Simulation summary

At the r2SCAN+rVV10 level, Ta(NtBu)(NEt2)3 adsorbed on hydroxylated monoclinic HfO2(-111), with 2.3 terminal OH and 2.3 bridging OH per nm² (coverage 0.57 per nm², intact) (remark: not checked against measurements; at best metastable, as a reacted form is lower in r2SCAN+rVV10) shows an adsorption energy (negative if bound) of -1.57 eV.
At the ωB97M-V//r2SCAN+rVV10 level, SiH2(NHtBu)2 adsorbed on hydroxylated bixbyite Y2O3(111), with 3.1 bridging OH per nm² (coverage 0.52 per nm², intact) (remark: not checked against measurements) shows an adsorption energy (negative if bound) of -2.21 eV.
According to r2SCAN+rVV10, (2,4-dimethylpentadienyl)(ethylcyclopentadienyl)ruthenium adsorbed on bare Mo(110) (coverage 0.89 per nm², intact) (remark: this method missed its lab check; partly dissociated, with a bond stretched by over 18%) has an adsorption energy (negative if bound) of -3.60 eV.
According to r2SCAN+rVV10//rev-vdW-DF2, CH3NH2 on the Hf/N-terminated (100) surface of HfN (remark: the same calculation in rev-vdW-DF2 missed its lab check; the program warned about an electronic state) has an adsorption energy (negative if bound) of -1.34 eV and a formation energy (against CH4(g), NH3(g) and H2(g)) of -0.19 eV.
According to vdW-DF2, the C2H4/TiN(100) adsorption system with a bare substrate (coverage 0.86 per nm², intact) (remark: the same calculation in r2SCAN+rVV10 missed its lab check) has an adsorption energy (negative if bound) of -0.33 eV.
At the r2SCAN+rVV10 level, InMe3 adsorbed on Ru(0001), with a quarter layer of O in hcp hollows (2×2) (coverage 0.99 per nm², intact) (remark: not checked against measurements; at best metastable, as a reacted form is lower in r2SCAN+rVV10) shows an adsorption energy (negative if bound) of -1.43 eV.
At the RPBE-D3//r2SCAN+rVV10 level, (benzene)(1,3-cyclohexadiene)ruthenium adsorbed on amorphous SiO2 with 4.1 OH per nm² (coverage 0.69 per nm², intact) (remark: the same calculation in r2SCAN+rVV10 missed its lab check; one small patch, and a learned potential made the glass; the surface is metastable, as it has a lower form) shows an adsorption energy (negative if bound) of -1.05 eV.
At the rev-vdW-DF2//r2SCAN+rVV10 level, SF6 adsorbed on bare monoclinic ZrO2(-111) (coverage 0.75 per nm², intact) (remark: not checked against measurements) shows an adsorption energy (negative if bound) of -0.28 eV.
At the ωB97M-V//r2SCAN+rVV10 level, atomic H adsorbed on hydroxylated α-Al2O3(1-102), with 4.1 terminal OH and 4.1 bridging OH per nm² (coverage 0.82 per nm²) (remark: not checked against measurements) shows an adsorption energy (negative if bound) of -0.45 eV and an adsorption energy (against half a free H2 molecule) of 1.91 eV.
At the ωB97M-V//r2SCAN+rVV10 level, HCl adsorbed on silicon (100)-(2×1) terminated with one F per dimer atom (coverage 0.85 per nm², intact) (remark: not checked against measurements) shows an adsorption energy (negative if bound) of -0.26 eV.
At the RPBE-D3//r2SCAN+rVV10 level, SiMe3(NMe2) adsorbed on AlN(0001), with NH2 on three in four of the top Al atoms and NH3 on the rest (coverage 1.00 per nm², intact) (remark: not checked against measurements; the slab has an unscreened polarization field) shows an adsorption energy (negative if bound) of -0.63 eV.
At the rev-vdW-DF2 level, the Ir(CH2CHCH2)(CO)3/Ir(211) adsorption system (remark: this method missed its lab check; some starts fell apart, so it may be short-lived) shows an adsorption energy (negative if bound) of -3.98 eV and a formation energy (against Ir(s), CH4(g), H2O(g) and H2(g)) of 5.73 eV.
According to RPBE//rev-vdW-DF2, Cl adsorbed on the Al/Sc-terminated (111) surface of Al3Sc with 12.1 preadsorbed N atoms per nm² (1.16 nm² cell) (remark: the same calculation in rev-vdW-DF2 missed its lab check on clean surfaces; the surface itself rearranges; the layer rearranges into a lower form than its reference; the layer has a lower arrangement that the search missed; may include a further rebuilding of the surface) has an adsorption energy (negative if bound) of -4.30 eV and a change in adsorption energy from the clean surface (positive if weaker) of -0.78 eV.
At the ωB97M-V//r2SCAN+rVV10 level, AlMe2Cl adsorbed on Ge(100)-(2×1), with one SH and one H on each dimer, and every SH on the same side of the row (coverage 0.78 per nm², intact) (remark: not checked against measurements; counts from the monomer, though the vapour can be largely dimers) shows an adsorption energy (negative if bound) of -0.98 eV.
According to ωB97M-V//r2SCAN+rVV10, BF3 on clean Si0.5Ge0.5(100), p(2×2) reconstruction with asymmetric (buckled) dimers (coverage 0.82 per nm², intact) (remark: the same calculation in r2SCAN+rVV10 missed its lab check; one random arrangement of the alloy; at best metastable, as a reacted form is lower in r2SCAN+rVV10) has an adsorption energy (negative if bound) of -0.35 eV.
According to ωB97M-V//r2SCAN+rVV10, MoF6/β-Ga2O3(010) (clean surface) (coverage 0.73 per nm², intact) (remark: not checked against measurements; partly dissociated, with a bond stretched by over 18%; the surface is metastable, as it has a lower form; at best metastable, as a reacted form is lower in r2SCAN+rVV10; a bond of the surface opens) has an adsorption energy (negative if bound) of -3.14 eV.
At the rev-vdW-DF2 level, the CH3OH adsorbate on the Si termination of hexagonal MoSi2(10-11) (remark: this method missed its lab check) shows an adsorption energy (negative if bound) of -0.63 eV and a formation energy (against CH4(g), H2O(g) and H2(g)) of 0.54 eV.
According to r2SCAN+rVV10//rev-vdW-DF2, O2/IrSi(011), Si-terminated, axes b < a < c (remark: the same calculation in rev-vdW-DF2 missed its lab check; some starts fell apart, so it may be short-lived) has an adsorption energy (negative if bound) of -2.16 eV and a formation energy (against H2O(g) and H2(g)) of 2.81 eV.
According to CCSD(T)-corrected RPA+rSE//r2SCAN+rVV10, acetylacetone (enol) adsorbed on amorphous Si3N4 with 4.3 NH2 and 4.3 NH per nm² (coverage 0.86 per nm², intact) (remark: not checked against measurements; one small patch, and a learned potential made the glass; the surface is metastable, as it has a lower form) has an adsorption energy (negative if bound) of -0.63 eV.
According to HSE06-D3//r2SCAN+rVV10, SiBr4 on hydroxylated anatase TiO2(001) with 4.7 terminal OH per nm² (coverage 0.78 per nm², intact) (remark: not checked against measurements; the real surface's reconstruction is left out) has an adsorption energy (negative if bound) of -0.82 eV.
According to RPBE-D3//r2SCAN+rVV10, SiH4 on the GaAs(100) 2×2 reconstruction, As-dimer terminated, one H per dimer (coverage 0.78 per nm², intact) (remark: not checked against measurements) has an adsorption energy (negative if bound) of -0.26 eV.
At the ωB97M-V//r2SCAN+rVV10 level, atomic O adsorbed on the clean GaN(10-10) surface (coverage 1.01 per nm²) (remark: not checked against measurements) shows an adsorption energy (negative if bound) of -3.19 eV and an adsorption energy (against half a free O2 molecule) of -0.51 eV.
According to RPBE-D3//r2SCAN+rVV10, ZrCl4 on amorphous Si2N2O with 1.7 NH2/nm², 3.4 OH/nm² and 3.4 NH/nm² (coverage 0.85 per nm², intact) (remark: not checked against measurements; one small patch, and a learned potential made the glass; the surface is metastable, as it has a lower form) has an adsorption energy (negative if bound) of -1.46 eV.
According to ωB97M-V//r2SCAN+rVV10, benzaldehyde adsorbed on bare Cu2O(111) (coverage 0.81 per nm², intact) has an adsorption energy (negative if bound) of -1.32 eV.